formula; system; functional; remark; smallest bond length d(O–Al) [Å]; maximum O–Al bond length [Å]
fluorinated α-Al2O3(1-102) bearing 8.2 terminal F and 8.2 bridging F per nm²; "surface O atom (bonded to 3 Al; 2.4 Å below the adsorbate-free surface's top heavy atom) beside reacted HfCl4 (split into Cl3Hf (on F) and Cl (on Al)), coverage 0.82 × 10¹⁴ cm⁻²"; r²SCAN+rVV10; "the surface is metastable, as it has a lower form; other products may be lower"; 1.77; 1.84